Simulation summary

According to vdW-DF-C09, Cu7Co (Pmmm) has a density of states within about 0.2 eV of the Fermi level of 0.608 states/eV per atom, a spin polarisation near the Fermi level of -46.63 % and a largest spin moment on one atom of 1.488 μB.
According to BLYP, hexagonal HfMoN2 (P-6m2) ((0001) plane strained biaxially by +1.5%) has a density of states within about 0.2 eV of the Fermi level of 0.653 states/eV per atom and a mean Fermi velocity of 2.948 10⁵ m/s.
At the PBEsol level, orthorhombic TaCrN2 (Pmm2) shows a density of states within about 0.2 eV of the Fermi level of 0.454 states/eV per atom and a mean Fermi velocity of 2.613 10⁵ m/s.
At the PBEsol level, tetragonal TaVN2 (P4/mmm) (at a pressure of 2.5 GPa) shows a density of states within about 0.2 eV of the Fermi level of 0.721 states/eV per atom and a mean Fermi velocity of 4.956 10⁵ m/s.
According to PBEsol, monoclinic FeCoB2 (P2_1/m) ((100) plane strained biaxially by -2%) has a density of states within about 0.2 eV of the Fermi level of 0.634 states/eV per atom, a spin polarisation near the Fermi level of -68.37 %, a largest spin moment on one atom of 0.967 μB, an energy relative to the unstrained cell of 9.894 meV/atom and a mean in-plane stress, positive in tension of -10.64 GPa.
At the PBEsol level, WRuN2 (Pmm2) shows a density of states within about 0.2 eV of the Fermi level of 0.533 states/eV per atom and a mean Fermi velocity of 3.130 10⁵ m/s.
At the r2SCAN level, Rh (Fm-3m) (at 5 GPa) shows a density of states within about 0.2 eV of the Fermi level of 1.227 states/eV per atom, a mean Fermi velocity of 6.457 10⁵ m/s and a melting point of 2165 K. When Rh (fcc, Fm-3m) at ambient pressure is measured, the melting point is 2239 K.
At the r2SCAN level, orthorhombic NbSiO4 (Cmmm) shows a density of states within about 0.2 eV of the Fermi level of 0.189 states/eV per atom.
According to LDA, rhombohedral HfVCSi (R3m) has a density of states within about 0.2 eV of the Fermi level of 0.799 states/eV per atom, a mean Fermi velocity of 2.541 10⁵ m/s and a largest spin moment on one atom of 0.066 μB.
According to PBEsol, B2 AuCd (Pm-3m) ((110) plane strained biaxially by +1%) has a density of states within about 0.2 eV of the Fermi level of 0.244 states/eV per atom, a mean Fermi velocity of 15.12 10⁵ m/s, an energy relative to the unstrained cell of 1.703 meV/atom and a mean in-plane stress, positive in tension of 1.636 GPa.
At the PBEsol level, monoclinic ordered Zr0.25Ti0.75Si (Pm) (uniaxial [010] strain of -3%) shows a density of states within about 0.2 eV of the Fermi level of 0.335 states/eV per atom.
According to LDA, monoclinic ZrTi3Si3Ge (Pm) ((001) plane strained biaxially by -1.2%) has a density of states within about 0.2 eV of the Fermi level of 0.320 states/eV per atom.